{"formula": "4-atom Sn cluster on hydroxylated α-Al₂O₃(0001), with 15.3 bridging OH per nm²", "case": "before reaction with the surface", "xc": "PBEsol", "remark": "the same calculation in r2SCAN+rVV10 missed its lab check; may include a change of the surface itself; the flat form isn't level", "energy of the heaped or upright form less the flat-lying form [eV]": -0.16}
{"formula": "InN", "sg": "P63mc", "case": "interstitial H at the inversion domain boundary of the type IDB* on (10-10), charge +1", "xc": "r2SCAN", "remark": "not checked against measurements", "ΔE_seg, most favourable site in the fault, negative values favouring segregation [eV]": -0.461}
{"formula": "isolated slab with 6 metal-atom layers built from bulk P42/nmc Hf₀.₅Zr₀.₅O₂ in the (001) orientation", "case": "indexing cell 3.6 × 3.6 × 5.2 Å, alternate-plane Hf/Zr order, substitution per face: 1 × (2 F for one O) per 26 Å²", "xc": "HSE06 on r2SCAN+rVV10 geometries", "remark": "not checked against measurements; the film left that phase as it relaxed, and what it became depends on the search", "excess energy normalised to surface area, averaged over both sides, taking the crystal and free HF and H₂O at 0 K as zero [J/m²]": -0.442, "E_rel w.r.t. bulk monoclinic P21/c, HF(g) and H₂O(g) at 0 K [meV per cation]": 6.3, "energy of the exchange reaction between the bare film and HF, evolving H₂O, per O replaced by 2 F (negative if exothermic) [eV]": -2.785, "abs. face-to-face vacuum-level offset [eV]": 0.00}
{"formula": "sinoite (disilicon dinitride oxide)", "case": "V_O defect, charge +1, spin 1/2, about Cs symmetry, nucleus: Si with 3 N at 1.69 to 1.70 Å, with the most spin, mean of 2 alike", "xc": "DD-PBE0 on HSE06 geometries", "remark": "this charge is never the stable one", "Voronoi atomic spin population ρ [electrons]": 0.311}
{"formula": "gas-phase reaction Si(iPr)4 → SiH(iPr)3 + propene", "xc": "transition-state theory on r2SCAN-D4//PBE0-D3(BJ)", "remark": "not checked against measurements", "log10 of the high-pressure-limit rate constant in s⁻¹ at 200 °C": -24.6, "log10 of the high-pressure-limit rate constant in s⁻¹ at 300 °C": -17.8, "log10 of the high-pressure-limit rate constant in s⁻¹ at 400 °C": -13.1}
{"formula": "InGaZnO₄ in a low-density amorphous state at 5.53 g/cm³", "case": "O atom (bonded to 2 Ga and 1 Zn; 2.81 Å from the defect) at an O vacancy holding two H (charge +2; as one H on metal and a hydroxyl; the missing O was bonded to 1 In and 2 Ga; nearest metals Ga at 1.7 Å, In at 2.2 Å, Ga at 2.5 Å, Zn at 3.0 Å and Ga at 3.5 Å)", "xc": "HSE06 on r2SCAN geometries", "remark": "such values missed their lab check; a learned potential made the glass", "nuclear quadrupole coupling constant C_Q of ¹⁷O [MHz]": 5.02}
{"formula": "amorphous Si3N4 with 4.3 NH2 and 4.3 NH per nm², carrying the product of Mo(cht)(CO)3 → Mo(cht)(CO)2* + CO", "case": "reaction Mo(cht)(CO)2* + H2 → MoH(CO)2(cht·H)*, 1.16 nm² cell", "xc": "ωB97M-V//r2SCAN+rVV10", "remark": "not checked against measurements; its edge-sharing tetrahedra may be unusually reactive; one patch of a glass that a learned potential made; the slab has a lower form", "reaction energy to the adsorbed products, relative to the separated reactants [eV]": 0.23}
{"formula": "bare (110) face of tungsten", "case": "tetrakis(dimethylamido)zirconium adsorbed on a full inhibitor layer of acetic acid (bound by AcOH → C2H3O2* + ½ H2; 7.4 per nm²), supercell area 1.48 nm², p_gas = 10 Pa", "xc": "transition-state theory on optB88-vdW//r2SCAN+rVV10", "remark": "not checked against measurements; with estimated vibrations", "log10(θ) at adsorption-desorption equilibrium for the intact molecule, 250 °C, reactions ignored": -8.4}
{"formula": "wurtzite AlN doped with 16.7% In on the cation sites, with the dopants aligned in continuous columns along the c axis", "case": "σ = 0, Al₄₀In₈N₄₈ cell, uniform +P → layered hexagonal → −P switching", "xc": "r2SCAN+rVV10", "remark": "this method missed its lab check; real films switch at far lower fields", "intrinsic coercive field from the maximum slope of the switching path, forward [MV/cm]": 38.3, "Ec (intrinsic, max. path slope, backward) [MV/cm]": 38.3}
{"formula": "Si (elemental silicon)", "sg": "No. 227", "case": "recoil event initiated on the silicon sublattice, PKA bonded to 4 Si, 144-atom supercell, T = 0 K, recoil about 3° off [-3-1-1] and 57° from the direction to a bonded neighbor, impact parameter 0.2 Å with the Si atom 4.5 Å ahead, single trajectory at a PKA energy of 22.6 eV", "xc": "r2SCAN molecular dynamics", "remark": "from the last frame, without relaxing", "final N_vac(Si)": 1, "residual misplaced atom count (interstitial, shifted or anti-site)": 2, "number of atoms relocated to another lattice site of their own species": 1, "distance between the initial and final positions of the primary knock-on atom (PKA) [angstrom]": 4.3}
{"formula": "gas-phase ion-pair formation e⁻ + BMe2(OiPr) → BMe(OiPr)⁺ + CH3⁻ + e⁻", "xc": "CCSD(T)//ωB97X-D3(BJ)", "remark": "not checked against measurements", "thermochemical threshold at 0 K [eV]": 9.75}
{"formula": "gas-phase reaction GaBr3(NH2Me) → GaBr3 + MeNH2", "xc": "ωB97M(2)//PBE0-D3(BJ)", "remark": "this method missed its lab check", "BDE at 298 K [kJ mol⁻¹]": 142.3}